Computed values

At the MACE-MPA-0 (machine-learned potential) level, an Ag_Hg center in ZnHgCdS₃ in P2₁, #4 (1/6 substitution) shows a substitution energy E_sub of 0.34 eV.
According to DFT-PBEsol, a Cl_O center (site 2 of 4) in UI₂O₈ in P2₁/c, #14 (1/32 substitution) has a substitution energy E_sub of 2.18 eV.
At the r²SCAN+rVV10 level, a Cl_S center (site 2 of 8) in SnTi₂ZrS₈ in P3m1, #156 (1/24 substitution) shows a substitution energy E_sub of -0.43 eV.
According to r²SCAN+D3(BJ), Al substituting for Pt (site 1 of 2) in TiPt4Se10 in P-3m1 (1 in 12) has a substitution energy E_sub of -1.22 eV.
At the PET-MAD-S 1.6 (machine-learned potential) level, a Ti_Zr center in ZrHfSbAs in P6₃mc, #186 (1/8 substitution) shows a substitution energy E_sub of 0.69 eV.
At the DFT-HSE06 level, niobium-site vanadium in NbTi₃N in R3̄m, #166 (1/7 substitution) shows a substitution energy E_sub of 0.16 eV.
At the MACE-MPA-0 (machine-learned potential) level, Cl substituting for Te (site 5 of 6) in HfMo3Se2Te6 in P3m1 (1 in 24) (remark: doubtful: it includes the strain energy of another functional's geometry) shows a substitution energy E_sub of -0.01 eV.
At the DFT-PBEsol level, an In_Y center (17-fold site) in YSi₃ in I4/mmm, #139 (1/8 substitution) (remark: doubtful) shows a substitution energy E_sub of 3.11 eV.
According to PET-OMat-S (machine-learned potential), a Bi_Te center (site 4 of 5) in ZnHg₅SeTe₅ in P1, #1 (1/15 substitution) has a substitution energy E_sub of 1.17 eV.
According to DFT-HSE06, K substituting for Rb in RbH3O2 in Cmc21 (1 in 6) has a substitution energy E_sub of -0.03 eV.
According to DFT-PBEsol, a Mg_Zn center in ZnNiIrBa in R3m, #160 (1/8 substitution) has a substitution energy E_sub of 0.56 eV.
At the DFT-r2SCAN level, a Ta_Zr center in Rh₅ZrSc₄ in P4/mmm, #123 (1/4 substitution) shows a substitution energy E_sub of 1.08 eV.
At the rev-vdW-DF2 level, niobium-site vanadium (site 1 of 4) in Nb₄Ta₂As₃P₃ in Cm, #8 (1/12 substitution) (remark: doubtful: it includes the strain energy of another functional's geometry) shows a substitution energy E_sub of 0.52 eV.
At the HSE06+D3(BJ) level, a S_Se center (next to 3 Ta) in TaZrSe₄ in P3̄m1, #164 (1/16 substitution) shows a substitution energy E_sub of -0.40 eV.
At the DFT-r2SCAN level, Cd substituting for Ca in Ca3InO in Pm-3m (1 in 21) shows a substitution energy E_sub of 1.16 eV.
At the PET-OMat-S (machine-learned potential) level, Bi substituting for Hg (next to 2 Se and 2 Te) in Cd2Hg2Se3Te in P1 (1 in 8) shows a substitution energy E_sub of 0.42 eV.
According to PET-OMat-S (machine-learned potential), a Hg_In center in SnInAu in F4̄3m, #216 (1/8 substitution) has a substitution energy E_sub of 0.17 eV.
According to r²SCAN+D3(BJ), a Te_I center in LaFBrI in R3m, #160 (1/7 substitution) has a substitution energy E_sub of 2.64 eV.
According to DFT-PBEsol, a Cu_Rh center in BiInRh in F4̄3m, #216 (1/8 substitution) (remark: doubtful) has a substitution energy E_sub of 0.72 eV.
According to optB88-vdW, a Mo_Nb center in PdFe₂Nb₈Sb₄ in C2, #5 (1/16 substitution) (remark: doubtful: it includes the strain energy of another functional's geometry) has a substitution energy E_sub of 0.61 eV.
At the DFT-PBEsol level, a Sc_Ti center (12-fold site) in WTi in R3, #146 (1/16 substitution) shows a substitution energy E_sub of 0.72 eV.
At the DFT-r2SCAN level, a Zn_Sn center (site 1 of 2) in Sn₃Pd₁₂Cr in P4/mmm, #123 (1/6 substitution) shows a substitution energy E_sub of 0.69 eV.
At the DFT-r2SCAN level, Pb substituting for Bi in Na2YBiTe4 in P2/m (1 in 4) shows a substitution energy E_sub of 0.35 eV.
According to DFT-PBEsol, a Cd_Sn center (4-fold site) in Sn₇Ru₃ in Im3̄m, #229 (1/28 substitution) (remark: doubtful) has a substitution energy E_sub of 1.07 eV.